First-principles data

According to HSE06 with spin-orbit coupling where it matters, averaged at 300 K, over all directions, In3AsTe3 (Cm) (carriers: both) has a ⟨m$_h$*⟩ (HSE06) of 0.37 m_0.
According to HSE06 with spin-orbit coupling where it matters, averaged at 300 K, over all directions, Y$_2$Se$_3$ (Ia$\bar{3}$) (carriers: holes) has a ⟨m$_h$*⟩ (HSE06) of 0.99 m_0.
At the HSE06 with spin-orbit coupling where it matters, averaged at 300 K, over all directions level, TlBiS$_2$ (R$\bar{3}$m) shows a ⟨m$_h$*⟩ (HSE06) of 0.23 m_0.
According to HSE06 with spin-orbit coupling where it matters, averaged at 300 K, over all directions, Tl$_2$CdSnTe$_4$ (I$\bar{4}$2m) has a ⟨m$_h$*⟩ (HSE06) of 0.49 m_0.
According to HSE06 with spin-orbit coupling where it matters, averaged at 300 K, over all directions, Ag$_2$MgSnTe$_4$ (I$\bar{4}$2m) has a ⟨m$_h$*⟩ (HSE06) of 0.52 m_0.
According to HSE06 with spin-orbit coupling where it matters, averaged at 300 K, over all directions, chalcopyrite MgGeAs$_2$ has a ⟨m$_h$*⟩ (HSE06) of 0.34 m_0.
According to HSE06 with spin-orbit coupling where it matters, averaged at 300 K, over all directions, defect chalcopyrite Hg2SnSe4 (I-4) has a ⟨m$_h$*⟩ (HSE06) of 0.62 m_0.
According to HSE06 with spin-orbit coupling where it matters, averaged at 300 K, over all directions, Cu$_2$CdSnTe$_3$Se (Cm) has a ⟨m$_h$*⟩ (HSE06) of 0.48 m_0.